DFT results

PET-OMat-S (machine-learned potential) predicts that zinc selenide (under uniaxial strain of +3% in the [001] direction) has an energy relative to the unstrained structure of 3.440 meV atom⁻¹ and a tension-positive uniaxial stress of 1.564 GPa.
r²SCAN gives MgZn2S3 in I-4m2 (+1.5% shear strain between [001] and [110]) an energy relative to the unstrained structure of 0.581 meV atom⁻¹ and a shear stress σs of 0.608 GPa.
PBEsol predicts that ordered Sn₀.₅Ge₀.₂₅Si₀.₂₅ in #115 (biaxially strained by -1% in the (001) plane) has an energy relative to the unstrained structure of 1.792 meV atom⁻¹ and a mean in-plane normal stress in the tension-positive convention of -0.964 GPa.
PBEsol predicts that AlPtTa in #216 (under uniaxial strain of -1.2% in the [110] direction) has an energy relative to the unstrained structure of 1.927 meV atom⁻¹ and a tension-positive uniaxial stress of -2.714 GPa.
GFN1-xTB (tight binding) gives ordered Si₀.₅Sn₀.₅ in #69 (biaxially strained by +0.8% in the (010) plane) (remark: doubtful: it relaxed to a cell whose proportions differ from the given one's by over 8%) an energy relative to the unstrained structure of 0.892 meV atom⁻¹ and a mean in-plane normal stress in the tension-positive convention of 0.553 GPa.
r²SCAN predicts that ordered GaP₀.₈Sb₀.₂ in #44 (biaxially strained by +0.5% in the (100) plane) has an energy relative to the unstrained structure of 0.614 meV atom⁻¹ and a mean in-plane normal stress in the tension-positive convention of 0.888 GPa.
GFN1-xTB (tight binding) predicts that beryllium selenide in #129 (under uniaxial strain of -0.5% in the [100] direction) has an energy relative to the unstrained structure of 0.146 meV atom⁻¹ and a tension-positive uniaxial stress of -0.543 GPa.
r2SCAN+rVV10 gives boron nitride in #42 (strained +1.5% in shear between [100] and [010]) an energy relative to the unstrained structure of 0.075 meV atom⁻¹ and a shear stress σs of 0.180 GPa.